* amorphous InGaZnO4 of low density (5.53 g/cm³), O atom (bonded to 1 In, 1 Ga and 2 Zn; 3.40 Å from the defect) at interstitial H (charge +1; as a hydroxyl; nearest metals In at 2.6 Å, In at 2.7 Å, Zn at 2.8 Å, Zn at 3.0 Å and In at 3.1 Å): LAK on r2SCAN geometries (remark: such values missed their lab check; a learned potential made the glass) ¹⁷O C_Q -1.55 MHz
* am-Al2O3 with a surface OH concentration of 7.2 per nm², O atom (bonded to S) of intact adsorbed MeSO3H, θ = 0.90 nm⁻²: PBEsol ΔSCF on r2SCAN+rVV10 geometries (remark: not checked against measurements; one small patch, and a learned potential made the glass; the surface is metastable, as it has a lower form; at best metastable, as a reacted form is lower) O 1s binding energy shift relative to O bonded to S in gas-phase methanesulfonic acid -0.87 eV
* polar orthorhombic Hf0.5Zr0.5O2 (space group Pca2_1) with 12.5% of the cations replaced by Al and 6.25% of the anions replaced by F, at zero stress, single quasirandom Hf14Zr14Al4O60F4 supercell without domain walls, tensor axes: 1 long axis, 3 along P (P = 0 in fluorite): r2SCAN meta-GGA (remark: not checked against measurements; a more distorted form of the stress-free polar phase is lower) piezoelectric stress coefficient e33 -1.94 C/m², piezoelectric stress coefficient e31 -3.18 C/m², piezoelectric stress coefficient e32 -1.82 C/m², piezoelectric stress coefficient e15 -0.66 C/m², piezoelectric stress coefficient e24 0.56 C/m²
* freestanding (111)-oriented monoclinic ZrO2 (P21/c) thin film with a thickness of 5 cation layers, each face with 4 O exchanged for NH per 49 Å²: one-shot HSE06 on r2SCAN+rVV10 orbitals and geometries (remark: not checked against measurements; sensitive to the arrangement of H; the k-mesh can miss a band edge) mean IE of the two faces 5.88 eV, mean electron affinity of the two faces 0.98 eV, calculated VBM–CBM gap (counting any surface states) 4.90 eV